DFT results

NH3 adsorbed on the clean, buckled-dimer Ge(100)-p(2×2) surface, undissociated, 0.78 molecules/nm² by RPBE-D3//r²SCAN+rVV10 (remark: the same calculation in r2SCAN+rVV10 missed its lab check) → adsorption energy (negative if bound) -0.88 eV